DFT results

Task: estimate the DFT-r2SCAN result for As in dilute solid solution in NiGe2 in Cmce, No. 64 (remark: it replaces Ge; with a chemical potential of 0.0 eV for the replaced atom).
Answer: heat of solution from its element 0.16 eV

Task: estimate the DFT-r2SCAN result for Mo in dilute solid solution in Ti4AlN3 MAX phase (remark: it replaces Ti; with a chemical potential of -1.04 eV for the replaced atom).
Answer: heat of solution from its element 0.85 eV

Q: What does DFT-r2SCAN give for a dilute Sn solute in Ru9Zn7Sb8 in Fm-3m (remark: it replaces Sb; with a chemical potential of -0.47 eV for the replaced atom)?
A: The heat of solution from its element is 0.06 eV.

Q: What does DFT-r2SCAN give for a dilute Al solute in AlB2-type ScB2 in P6/mmm (remark: it replaces Sc; with a chemical potential of -2.66 eV for the replaced atom)?
A: The heat of solution from its element is -0.19 eV.

Q: What does DFT-r2SCAN give for a dilute Mn solute in W in Pm-3n (remark: it replaces W)?
A: The heat of solution from its element is 0.48 eV, the change of volume is -3.9 Å³ per solute atom and the solute moment is 2.8 μB.

Q: What does DFT-r2SCAN give for P in dilute solid solution in Al20V2Sc in Fd-3m, No. 227 (remark: it replaces Al; with a chemical potential of 0.0 eV for the replaced atom)?
A: The heat of solution from its element is 0.43 eV.

Q: What does DFT-r2SCAN give for a dilute Mo solute in Cr in Im-3m (remark: it replaces Cr)?
A: The heat of solution from its element is 0.49 eV, the heat of solution at saturation is 0.49 eV, the change of volume is 3.0 Å³ per solute atom and the solute moment is 1.1 μB.

Q: What does DFT-r2SCAN give for Si in dilute solid solution in AlTi3 in Pmmn, No. 59 (remark: it replaces Al; with a chemical potential of -1.13 eV for the replaced atom)?
A: The heat of solution from its element is -1.82 eV.

Task: estimate the DFT-r2SCAN result for a dilute O-for-B substitution in Ni2B in I4/mcm, No. 140 (remark: with a chemical potential of -0.66 eV for the replaced atom).
Answer: heat of solution from its element 1.25 eV

Q: What does DFT-r2SCAN give for a dilute Y solute in Nb in Im-3m (remark: it replaces Nb)?
A: The heat of solution from its element is 1.64 eV, the heat of solution at saturation is 1.64 eV, the change of volume is 9.3 Å³ per solute atom and the strongest binding with a neighbouring vacancy is 1.11 eV.

Q: What does DFT-r2SCAN give for Ga in dilute solid solution in Ti2GeSi3 in Pmmn, No. 59 (remark: it replaces Ge; with a chemical potential of 0.0 eV for the replaced atom)?
A: The heat of solution from its element is -0.25 eV.

Task: estimate the DFT-r2SCAN result for P in dilute solid solution in Fe2Si in P-3m1, No. 164 (remark: it replaces Si; with a chemical potential of -0.39 eV for the replaced atom).
Answer: heat of solution from its element -0.04 eV

Q: What does DFT-r2SCAN give for Sn in dilute solid solution in Ni2GeSi in P2_1/m, No. 11 (remark: it replaces Ge; with a chemical potential of 0.0 eV for the replaced atom)?
A: The heat of solution from its element is 0.60 eV.

Task: estimate the DFT-r2SCAN result for Sb in dilute solid solution in rock-salt HfN (remark: it replaces Hf; with a chemical potential of -1.16 eV for the replaced atom).
Answer: heat of solution from its element 6.44 eV

Q: What does DFT-r2SCAN give for Y in dilute solid solution in awaruite (Ni3Fe) (remark: it replaces Fe; with a chemical potential of -0.51 eV for the replaced atom)?
A: The heat of solution from its element is 0.41 eV.

Q: What does DFT-r2SCAN give for Cu in dilute solid solution in Nb5Te4 in I4/m, No. 87 (remark: it replaces Nb; with a chemical potential of 0.0 eV for the replaced atom)?
A: The heat of solution from its element is 0.41 eV.

Q: What does DFT-r2SCAN give for a dilute Rh solute in Fe2MnAl in I4mm (remark: it replaces Fe; with a chemical potential of -0.05 eV for the replaced atom)?
A: The heat of solution from its element is -1.04 eV.

Q: What does DFT-r2SCAN give for a dilute Nb solute on Ru's site in RuO2 in P42/mnm (remark: with a chemical potential of -1.38 eV for the replaced atom)?
A: The heat of solution from its element is -6.74 eV.

Task: estimate the DFT-r2SCAN result for Hf in dilute solid solution in Pb3Yb5 in P6_3/mcm, No. 193 (remark: it replaces Yb; with a chemical potential of -0.55 eV for the replaced atom).
Answer: heat of solution from its element 0.78 eV

Q: What does DFT-r2SCAN give for Sb in dilute solid solution in Sn2ZnY in P4/nmm, No. 129 (remark: it replaces Sn; with a chemical potential of 0.0 eV for the replaced atom)?
A: The heat of solution from its element is -0.46 eV.

Task: estimate the DFT-r2SCAN result for a dilute W solute in NiPd2Te2 in Ibam (remark: it replaces Pd; with a chemical potential of -0.42 eV for the replaced atom).
Answer: heat of solution from its element 1.29 eV

Q: What does DFT-r2SCAN give for a dilute Si solute in ε1-Cu3Ge in Pmmn (remark: it replaces Ge; with a chemical potential of 0.0 eV for the replaced atom)?
A: The heat of solution from its element is -0.28 eV.

Q: What does r2SCAN+rVV10 give for Si in dilute solid solution in Bi5HfLa3 in P6_3/mcm, No. 193 (remark: it replaces Bi; with a chemical potential of -0.48 eV for the replaced atom)?
A: The heat of solution from its element is 0.26 eV.

Q: What does r2SCAN+rVV10 give for Al in dilute solid solution in PtTe in R-3m, No. 166 (remark: it replaces Te; with a chemical potential of -0.73 eV for the replaced atom)?
A: The heat of solution from its element is -0.80 eV.

Q: What does r2SCAN+rVV10 give for a dilute Nb-for-Sn substitution in α-SnO (remark: with a chemical potential of 0.0 eV for the replaced atom)?
A: The heat of solution from its element is 0.42 eV.

Task: estimate the DFT-r2SCAN result for a dilute B-for-Ge substitution in VGe2 in P6_222, No. 180 (remark: with a chemical potential of 0.0 eV for the replaced atom).
Answer: heat of solution from its element 1.27 eV

Task: estimate the DFT-r2SCAN result for a dilute Mn solute in δ-TaN in Fm-3m (remark: it replaces Ta; with a chemical potential of -0.6 eV for the replaced atom).
Answer: heat of solution from its element -0.77 eV

Task: estimate the DFT-r2SCAN result for a dilute Ru solute in LaRh3Si2 in Imma (remark: it replaces Rh; with a chemical potential of -1.06 eV for the replaced atom).
Answer: heat of solution from its element -0.38 eV

Q: What does DFT-r2SCAN give for Ir in dilute solid solution in Pd2Nb in Immm, No. 71 (remark: it replaces Pd; with a chemical potential of -0.63 eV for the replaced atom)?
A: The heat of solution from its element is -0.69 eV.

Q: What does DFT-r2SCAN give for Sr in dilute solid solution in Co3ScC in Pm-3m, No. 221 (remark: it replaces Sc; with a chemical potential of -0.83 eV for the replaced atom)?
A: The heat of solution from its element is 2.16 eV.

Task: estimate the DFT-r2SCAN result for a dilute S solute in rock-salt ZrC in Fm-3m (remark: it replaces C; with a chemical potential of -1.29 eV for the replaced atom).
Answer: heat of solution from its element -2.77 eV

Task: estimate the DFT-r2SCAN result for a dilute B solute on Si's site in CaPdSi in P21/c (remark: with a chemical potential of -0.62 eV for the replaced atom).
Answer: heat of solution from its element 0.92 eV